Calculated properties

Compound; Space group; measured; Functional; Result
Rb2VSe3; Fmmm; -; r²SCAN+rVV10; "ρ 3.46 g/cc; decomposition energy (negative if stable) 90 meV atom⁻¹; cohesive energy Ec 3.61 eV/atom"
NaAlSi; P63/mmc; -; r2SCAN; "ρ 1.85 g/cc; cohesive energy Ec 3.17 eV/atom"
Ca7ZnO8; P4/mmm; -; HSEsol; "ρ 3.80 g/cc; decomposition energy (negative if stable) 47 meV atom⁻¹"
NaTaTe2; P21/m; -; r²SCAN+rVV10; "ρ 7.65 g/cc; cohesive energy Ec 4.25 eV/atom; DOS at EF 0.224 per eV per atom"
Li2CuGeS4; I-42m; -; r2SCAN; "ρ 2.97 g/cc; decomposition energy (negative if stable) 76 meV atom⁻¹; cohesive energy Ec 3.62 eV/atom"
RbY2InSe4; P2/m; -; r²SCAN+rVV10; "ρ 4.95 g/cc; cohesive energy Ec 4.64 eV/atom"
BaLu2O4; Cmcm; -; r2SCAN; "ρ 8.72 g/cc; decomposition energy (negative if stable) 45 meV atom⁻¹; cohesive energy Ec 6.68 eV/atom"
Cu4Si; Cmcm; Cu4Si (phase not stated): density = 7.53 g/cm³; r2SCAN; "ρ 8.10 g/cc; decomposition energy (negative if stable) 39 meV atom⁻¹; cohesive energy Ec 4.09 eV/atom; DOS at EF 0.29 per eV per atom"